We ran vdW-DF-cx on N3 Nb1 Ta5 [Cm, No. 8] and found that its DOS near E_F (about ±0.4 eV) is 0.378 states/eV per atom. We ran PBEsol on Th4AsP3Te4 [I-42m] (remark: doubtful) and found that its DOS near E_F (about ±0.4 eV) is 0.275 states/eV per atom. When a Va_V (q = 0) center in hexagonal vanadium diboride (calculated in a cell of 24 atoms) is calculated with r2SCAN, the DOS near E_F (about ±0.4 eV) is 0.306 states/eV per atom. We ran r2SCAN on a Sr_i (q = 0) center in Ba2 Si6 Sr1 [P-1, No. 2] (calculated in a cell of 36 atoms) and found that its DOS near E_F (about ±0.4 eV) is 0.331 states/eV per atom.